DFT results

Formula; Space group; Case; Method; Remark; Result
monoclinic InGaZnO4; P2/m, no. 10; N_O–W_In center, Ga and Zn in ordered rows, defect charge +2, In site: In–O 2.17–2.23 Å (×6), and O site: O–Ga 1.94 Å (×1), O–In 2.21–2.23 Å (×3); DFT-r2SCAN; such values missed their lab check, which had only other elements; "average change in indium 3d binding energy from its perfect-crystal value for 2 atoms 2.7 Å from the defect center (initial-state approximation) 1.00 eV; initial-state Ga 2p core-level shift ΔEB with respect to the perfect crystal for the atom at 2.7 Å from the defect centre 0.64 eV; average change in indium 3d binding energy from its perfect-crystal value for 2 atoms 3.5 Å from the defect center (initial-state approximation) 0.98 eV"
c-In2O3; -; Zn_In–H_i center, defect charge 0, In site with CN = 6, host d(In–O) = 2.13–2.23 Å; DFT-r2SCAN; such values missed their lab check, which had only other elements; "initial-state In 3d core-level shift (CLS, binding-energy scale) from the perfect lattice for one atom in the shell 3.3 Å from the defect center, ranked 3rd of the shell's 3 site classes by decreasing value 0.02 eV; mean initial-state In 3d binding energy shift from the pristine crystal for 2 atoms at 3.3 Å from the defect centre, 2nd highest in value of 3 inequivalent sets there 0.10 eV; In 3d binding energy shift from the defect-free crystal in the initial-state approximation, for one atom 3.3 Å from the defect centre (highest value of 3 site types at this distance) 0.23 eV; initial-state In 3d core-level shift ΔEB with respect to the perfect crystal for the atom at 3.4 Å from the defect centre 0.00 eV; initial-state In 3d core-level shift ΔEB with respect to the perfect crystal for the atom at 4.0 Å from the defect centre -0.14 eV"
InP; -; In_i defect, net charge +1 e; DFT-r2SCAN; "such values missed their lab check, which had only other elements; one k-point can split like atoms by about 0.3 eV"; "initial-state In 3d core-level shift ΔEB with respect to the perfect crystal for the atom at 0.0 Å from the defect centre -0.40 eV; average change in phosphorus 2p binding energy from its perfect-crystal value for 4 atoms 2.7 Å from the defect center (initial-state approximation) 0.46 eV; average change in indium 3d binding energy from its perfect-crystal value for 6 atoms 3.1 Å from the defect center (initial-state approximation) 0.52 eV; average change in phosphorus 2p binding energy from its perfect-crystal value for 5 atoms 4.9 Å from the defect center (initial-state approximation) 0.28 eV"